r²SCAN+rVV10 run on otherwise hydrogen-terminated 4H-SiC(11-20) surface, reaction SiCl3CH3(g) → SiCl2CH3* + Cl* (dissociative adsorption; SiCl2CH3 goes to the C atom and Cl to the Si atom) at two bonded surface atoms (bare Si and bare C), cell area 1.07 nm² (remark: its k-points omit Γ, so the gap may be too wide) finished: highest occupied level of the slab (before the step, relative to vacuum) = -5.05 eV, lowest unoccupied level of the slab (before the step, relative to vacuum) = -3.04 eV
r²SCAN+rVV10 run on bare anatase TiO2(101), reaction SiH(NMe2)3 → SiH(NMe2)2* + NMe2* (dissociative adsorption), cell area 1.16 nm² finished: highest occupied level of the slab (before the step, relative to vacuum) = -7.86 eV, lowest unoccupied level of the slab (before the step, relative to vacuum) = -4.97 eV, change in the cell's outward dipole (at the transition state, from the surface before the step) = 0.31 e Å
r²SCAN+rVV10 run on hydroxylated α-Al2O3(0001), with 5.1 terminal OH and 5.1 bridging OH per nm², reaction O-H* + MgCp2 → O-Mg(C5H5)* + CpH (first ligand exchange), 1.37 nm² cell finished: highest occupied level of the slab (before the step, relative to vacuum) = -7.48 eV, lowest unoccupied level of the slab (before the step, relative to vacuum) = -1.76 eV
r²SCAN+rVV10 run on α-cristobalite SiO2(101) surface with 4.9 single silanol groups/nm², reaction O-InMe2* + N2O → O-InMe(OMe)* + N2 (oxidant's insertion; following O-H* + InMe3 → O-InMe2* + CH4; the grafted In is bonded to one O and one OH of the surface), cell area 1.63 nm² finished: highest occupied level of the slab (before the step, relative to vacuum) = -6.59 eV, lowest unoccupied level of the slab (before the step, relative to vacuum) = -1.40 eV, change in the cell's outward dipole (at the transition state, from the surface before the step) = 0.05 e Å
r²SCAN+rVV10 run on H-covered Si(111) with one adatom bound to each topmost Si, etch step (*Si)GeF3 → *SiF + GeF2(g) (GeF2 leaving), cell area 1.15 nm² (remark: its k-points omit Γ, so the gap may be too wide) finished: highest occupied level of the slab (after the step, with any gaseous product gone, relative to vacuum) = -5.25 eV
r²SCAN+rVV10 run on amorphous Si3N4 substrate covered with NH2 at 4.3 per nm² and NH at 4.3 per nm², etch step (*N)3Si(OH) + H2O(g) → (*N)2Si(OH)2 + *NH (H2O breaking the Si-N back bond), Si site, starting coordination 1 O (1.65 Å) + 3 N (1.74, 1.75, 1.77 Å), rupture of the 1.77 Å bond, lateral cell area 1.16 nm² (remark: one patch of a glass that a learned potential made; one site of one small amorphous model; the surface is metastable, as it has a lower form) finished: highest occupied level of the slab (before the step, relative to vacuum) = -4.68 eV, lowest unoccupied level of the slab (before the step, relative to vacuum) = -0.86 eV, change in the cell's outward dipole (at the transition state, from the surface before the step) = -0.09 e Å, Hirshfeld charge of the reacting N atom (at the transition state) = -0.27 e
r²SCAN+rVV10 run on otherwise clean GaP(110), reaction Cl* + H* → HCl(g) (recombinative desorption) at two bonded surface atoms (Ga-Cl and P-H), cell area 1.25 nm² (remark: its k-points omit Γ, so the gap may be too wide) finished: highest occupied level of the slab (before the step, relative to vacuum) = -6.01 eV, lowest unoccupied level of the slab (before the step, relative to vacuum) = -4.10 eV, highest occupied level of the slab (after the step, with any gaseous product gone, relative to vacuum) = -5.79 eV
r²SCAN+rVV10 run on clean InP(110), reaction H2O(g) → OH* + H* (dissociative adsorption; OH goes to the In atom and H to the P atom) at two bonded surface atoms (bare In and bare P), 1.47 nm² cell (remark: its k-points omit Γ, so the gap may be too wide) finished: highest occupied level of the slab (before the step, relative to vacuum) = -5.61 eV, lowest unoccupied level of the slab (before the step, relative to vacuum) = -3.66 eV